DFT results

Formula & Space group & Functional & Imaginary part of the interband dielectric function at 3 eV & Imaginary part of the interband dielectric function at 5 eV \\
\hline
Ba₂RuIrSi₂ & P-4m2 & r2SCAN+rVV10 & 8.6 & 4.9 \\